Simulation summary

HISS gives self-trapped holes (a peroxide at charge +2) in amorphous In-Ga-Zn oxide (In:Ga:Zn = 1:2:1) (on atoms within a few Å of an O site at the top of the valence band, originally bonded to Zn at 1.89 Å, Zn at 1.92 Å, Zn at 1.94 Å, Fermi level at the conduction band minimum, against the perfect film) (remark: a learned potential made the glass; not checked against measurements, and a related check on crystals missed; a single hole may be bound too weakly; one site in one model) a formation energy (charge +1) of 3.28 eV.